Computed values

| Formula | Space group | System | Theory | Remark | ⟨d(Be–O)⟩ over 3 O neighbors of the defect Be [Å] |
|---|---|---|---|---|---|
| α-Al2O3 | R-3c | Be on Al's site, charge +2, C3 symmetry | RPBE at r2SCAN's lattice | the ground state's spin is unsure | 1.583 |